LiNbO3-type MnTiO<sub>3</sub> (at 2.5 GPa) was studied in DFT (r2SCAN) (remark: doubtful), where its hole conductivity effective mass (directional harmonic mean) equals 4.452 m0. 6H-SiC in P63mc (+1.5% biaxial strain in the (0001) plane, other dimensions held) was studied in GFN1-xTB (tight binding), where its hole conductivity effective mass (directional harmonic mean) equals 0.879 m0, its strain energy E<sub>s</sub> equals 8.030 meV per atom and its avg. in-plane stress (+ = tension) equals 7.357 GPa. When SiC (6H, P63mc) is measured, the hole mass is 1 m_e (p-type, Hall measurements). Within SCAN, monoclinic AlNbO<sub>4</sub> in C2/m, #12 (remark: doubtful) is found to have a hole conductivity effective mass (directional harmonic mean) of 2.853 m0. Pb<sub>3</sub>Sn<sub>2</sub>Se<sub>2</sub>Te<sub>3</sub> in I4mm, #107 (+3% uniaxial strain along [110]) was studied in DFT (PBE) (remark: doubtful: the gap is so narrow that the bands may be inverted), where its hole conductivity effective mass (directional harmonic mean) equals 0.178 m0. Within DFT (r2SCAN), YSc<sub>4</sub>InN<sub>6</sub> in C2/m, #12 (+0.8% biaxial strain in the (001) plane) is found to have a hole conductivity effective mass (directional harmonic mean) of 0.514 m0, a strain energy E<sub>s</sub> of 1.991 meV per atom and an avg. in-plane stress (+ = tension) of 3.530 GPa. Within DFT (PBE), YLuSe2F2 in R-3m is found to have a hole conductivity effective mass (directional harmonic mean) of 0.416 m0. ordered AlAs<sub>0.5</sub>Sb<sub>0.5</sub> in P-4m2, #115 was studied in WC, where its hole conductivity effective mass (directional harmonic mean) equals 0.179 m0. Within rev-vdW-DF2, NiSnI6 in R3 (remark: doubtful) is found to have a hole conductivity effective mass (directional harmonic mean) of 0.973 m0. Within DFT (PBE), Ta3VS10 in P-4 (remark: doubtful: it relaxed to a cell whose proportions differ from the given one's by over 8%) is found to have a hole conductivity effective mass (directional harmonic mean) of 0.939 m0. Within DFT (PBEsol), Sr<sub>2</sub>ZrSnO<sub>6</sub> in P4/m, #83 is found to have a hole conductivity effective mass (directional harmonic mean) of 1.147 m0. ordered Ge<sub>1.5</sub>Si<sub>1.5</sub>N<sub>4</sub> in P-6, #174 (-1.5% biaxial strain in the (0001) plane) was studied in DFT (PBEsol) (remark: doubtful), where its hole conductivity effective mass (directional harmonic mean) equals 1.354 m0 and its strain energy E<sub>s</sub> equals 7.777 meV per atom. Within r2SCAN+SOC, Pb<sub>3</sub>SnTi<sub>2</sub>O<sub>9</sub> in Cm, #8 (+1% uniaxial strain along [010], other dimensions held) is found to have a hole conductivity effective mass (directional harmonic mean) of 0.698 m0, a strain energy E<sub>s</sub> of 1.031 meV per atom and a uniaxial stress σ (positive in tension) of 2.491 GPa. Within TASK, ordered Ge<sub>0.75</sub>Si<sub>0.25</sub>O<sub>2</sub> in Cmmm, #65 is found to have a hole conductivity effective mass (directional harmonic mean) of 1.296 m0. Within DFT (r2SCAN), Ba2SnTiO6 in P4/mmm (remark: doubtful) is found to have a hole conductivity effective mass (directional harmonic mean) of 1.415 m0. Cd2Zn2SeSTe2 in P3m1 was studied in GLLB-SC, where its hole conductivity effective mass (directional harmonic mean) equals 0.266 m0. orthorhombic ZnSiN2 in Pna21 (+1.5% uniaxial strain along [100]) was studied in DFT (PBE), where its hole conductivity effective mass (directional harmonic mean) equals 1.149 m0.